First-principles data

With rev-vdW-DF2, we obtain for the surface reaction Co(CH2CHCH2)* + H* = Co* + CH3CHCH2* on the Co/Si-terminated (110) facet of CoSi2 (remark: the saddle is only one stage's, and another may be higher; DFT didn't follow the whole path) a dTS(Co-C), breaking bond of 2.06 Å, a length of the forming C-H bond in the transition state of 1.54 Å, a modulus of the imaginary harmonic frequency of the transition structure on a rigid slab of 759 1/cm, a net Bader charge of the adsorbate at the transition state of -0.31 e and a zero-point energy contribution to the forward activation barrier of -0.02 eV.